Simulation summary

[ωB97M-V//ωB97X-D3(BJ)] the gas-phase dissociation SiHF⁺ → SiF⁺ + H (remark: not checked against measurements): D(0 K) = 0.90 eV